First-principles data

crystal & system & method & remark & result \\
\hline
ligand redistribution ZrCl$_{4}$(g) + SiF$_{4}$(g) → ZrCl$_{3}$F(g) + SiClF$_{3}$(g) & - & CCSD(T)//ωB97X-D3(BJ) & not checked against measurements; part of the path wasn't followed, so the barrier may be higher; its basis overbinds saddles with such heavy atoms, so the barrier is probably too low & relative enthalpy ΔH of the singlet TS at 298 K (separated reactants as zero) 76.0 kJ/mol \\
gas-phase formation of Rh(CH$_{3}$S)F$_{5}$ and HF from RhF$_{6}$ and CH$_{3}$SH by protonolysis & - & PW6B95-D3(BJ)//ωB97X-D3(BJ) & the same calculation in ωB97M-V missed its lab check on activation energies; DFT didn't confirm the whole path & ΔH≠ at T = 298 K, quartet spin surface, step 2 of 2, relative to separated reactants -203.1 kJ/mol \\
gas-phase ligand exchange PtH(MeCp)(CH3)2 + AlH3 → PtH2(MeCp)(CH3) + AlH2(CH3) & - & PW6B95-D3(BJ)//ωB97X-D3(BJ) & not checked against measurements & enthalpy of the singlet transition state for step 2 of 2 relative to the separated reactants at 298 K -30.6 kJ/mol \\
ligand redistribution NbF$_{5}$(g) + In(CH$_{3}$)$_{3}$(g) → Nb(CH$_{3}$)F$_{4}$(g) + In(CH$_{3}$)$_{2}$F(g) & - & PBE0-D3(BJ)//ωB97X-D3(BJ) & not checked against measurements & enthalpy of the singlet transition state for step 2 of 2 relative to the separated reactants at 298 K -40.7 kJ/mol \\
gas-phase formation of Pt(CH$_{2}$CHCH$_{2}$)I and CH$_{3}$CHCH$_{2}$ from Pt(CH$_{2}$CHCH$_{2}$)$_{2}$ and HI by protonolysis & - & PW6B95-D3(BJ)//ωB97X-D3(BJ) & the same calculation in ωB97M-V missed its lab check on activation energies; a run didn't converge & enthalpy of the singlet transition state for step 1 of 2 relative to the separated reactants at 298 K 28.5 kJ/mol \\
the gas-phase reaction MoH2Cp2 + Si(CH3)(OSiH3)3 → MoH2(CH3)Cp + Si(OSiH3)3(cyclo[CHCHCHCHCH]) & second reactant: a molecular model of a methyl; surface modeled: a low-k organosilicate & PBE0-D3(BJ)//ωB97X-D3(BJ) & not checked against measurements & enthalpy of the singlet transition state for step 2 of 2 relative to the separated reactants at 298 K 283.8 kJ/mol \\